According to PET-OMat-S (machine-learned potential), a boron-on-gallium substitution (site 4 of 6) in Ga6N3P2As (Pm) (substitution level 1/12) has a ΔE_sub of 0.53 eV.

At the PET-OMat-S (machine-learned potential) level, a lutetium-on-barium substitution in B8 BaO (substitution level 1/18) shows a ΔE_sub of -1.63 eV.

According to PET-OMat-S+D3(BJ) (machine-learned potential), a germanium-on-bismuth substitution (site 2 of 3) in AgBi3O4Br2 (Amm2) (substitution level 1/9) has a ΔE_sub of 0.79 eV.

According to BLYP, a tungsten-on-vanadium substitution in V2MoB6 (P6/mmm) (substitution level 1/6) (remark: doubtful: it includes the strain energy of another functional's geometry) has a ΔE_sub of 1.95 eV.

At the vdW-DF3-opt2 level, Si substituting for Nb in β-Nb2C (P-31m) (1 in 18) (remark: doubtful: it includes the strain energy of another functional's geometry) shows a ΔE_sub of 2.59 eV.

According to HSE06, a fluorine-on-carbon substitution in Mo2GaC MAX phase (substitution level 1/8) (remark: doubtful: it includes the strain energy of another functional's geometry) has a ΔE_sub of 0.66 eV.

At the SevenNet-0 (machine-learned potential) level, an iron-on-platinum substitution in La3IrPt (C2/m) (substitution level 1/6) shows a ΔE_sub of 3.32 eV.

At the r2SCAN+SOC level, a tantalum-on-titanium substitution in r-TiAl2 (substitution level 1/8) (remark: doubtful: it includes the strain energy of another functional's geometry) shows a ΔE_sub of 0.55 eV.

At the HSE06 level, Au substituting for Cd in Ag2CdGeS4 (Pna21) (1 in 4) shows a ΔE_sub of 2.57 eV.

At the PET-OMAD-S (machine-learned potential) level, a zinc-on-titanium substitution in NiAs-type TiSe (substitution level 1/18) shows a ΔE_sub of 2.31 eV.

At the r²SCAN level, a tungsten-on-hafnium substitution (next to 6 C) in HfZrCN (P3m1) (substitution level 1/8) shows a ΔE_sub of 1.70 eV.

According to r2SCAN+SOC, As substituting for Si in Sc4Si3 (I-43d) (1 in 12) has a ΔE_sub of -1.46 eV.

According to PBEsol, a cadmium-on-yttrium substitution in YB4 (P4/mbm) (substitution level 1/8) has a ΔE_sub of 5.01 eV.

According to HSE06, a tin-on-germanium substitution (site 1 of 2) in Si4CGe3 (P-4m2) (substitution level 1/12) (remark: doubtful: it includes the strain energy of another functional's geometry) has a ΔE_sub of 1.09 eV.

At the r2SCAN+rVV10+SOC level, an antimony-on-silicon substitution (4-fold site) in Mo2CoNiSi2 (R3m) (substitution level 1/8) (remark: doubtful: it includes the strain energy of another functional's geometry) shows a ΔE_sub of 0.92 eV.

At the PET-OMAD-S (machine-learned potential) level, Cd substituting for Ca in CaSc2Pt3 (P4/mmm) (1 in 4) shows a ΔE_sub of 0.82 eV.

At the r2SCAN-L level, a scandium-on-tantalum substitution in Ti2Ta2C3 (P-1) (substitution level 1/8) (remark: doubtful: it includes the strain energy of another functional's geometry) shows a ΔE_sub of -0.17 eV.

According to r²SCAN, a tantalum-on-zirconium substitution (site 3 of 3) in HfZr5In6 (Immm) (substitution level 1/15) has a ΔE_sub of 1.22 eV.

At the PBEsol level, a copper-on-iron substitution in Sr2FeNiO6 (Fm-3m) (substitution level 1/4) (remark: doubtful) shows a ΔE_sub of 3.59 eV.

According to HSE06, a sulfur-on-selenium substitution in In3Se4 (P-43m) (substitution level 1/16) has a ΔE_sub of 0.03 eV.

According to PBEsol, F substituting for O (3-fold site) in Hf3TiO8 (P-43m) (1 in 16) has a ΔE_sub of 1.01 eV.

According to r2SCAN+rVV10, an indium-on-lead substitution in PbB4O7 (Pmn2_1) (substitution level 1/4) has a ΔE_sub of 1.27 eV.

According to PBEsol+D3, a mercury-on-zinc substitution (site 3 of 6) in Zn6SeTe5 (Cm) (substitution level 1/18) (remark: doubtful: it includes the strain energy of another functional's geometry) has a ΔE_sub of 0.49 eV.

At the r²SCAN level, a sulfur-on-oxygen substitution (site 1 of 3) in CaV2O6 (C2/m) (substitution level 1/36) shows a ΔE_sub of 2.80 eV.

According to PBEsol, a platinum-on-nickel substitution in InNiBi (F-43m) (substitution level 1/8) has a ΔE_sub of -0.68 eV.

At the r²SCAN level, a silver-on-rhodium substitution in Rh3Pt (Pm-3m) (substitution level 1/24) shows a ΔE_sub of 0.79 eV.

According to HSE06, a vanadium-on-silver substitution in L12 Pt3Ag (Pm-3m) (substitution level 1/8) (remark: doubtful) has a ΔE_sub of -2.39 eV.

At the TM level, Pt substituting for Rh in CaRh4P3 (P4/mmm) (1 in 16) (remark: doubtful: it includes the strain energy of another functional's geometry) shows a ΔE_sub of 0.68 eV.

According to PBEsol, a nickel-on-copper substitution in BaCu2Ga5 (Immm) (substitution level 1/8) has a ΔE_sub of -0.63 eV.

According to PBEsol, Hg substituting for Ga in Cr6GaAs (Pm-3) (1 in 4) has a ΔE_sub of 2.69 eV.

According to PBEsol, Pb substituting for Al (10-fold site) in LaMn4Al8 (C2/m) (1 in 16) (remark: not the ground state) has a ΔE_sub of 1.47 eV.

At the r2SCAN+rVV10 level, a ruthenium-on-hafnium substitution in tetragonal SrHfO3 (I4/mcm) (substitution level 1/6) (remark: doubtful: it includes the strain energy of another functional's geometry) shows a ΔE_sub of 8.26 eV.